First-principles data

Task: estimate the r²SCAN result for the Ni-Pt-Cu-Al compound Ni2PtCu2Al5 [P3m1, No. 156].
Answer: net moment 0.00 μB per atom